DFT results

Cs2SiS3 (C2/m) (-2.25% uniaxial strain along [010], other dimensions held) was studied in r2SCAN meta-GGA (remark: without LO-TO splitting), where its highest-frequency Γ mode without LO–TO splitting equals 584 cm-1.
triclinic TlCdInI₃Br₃ (#1) was studied in DD-r2SCANH, where its calculated energy gap equals 3.8 eV.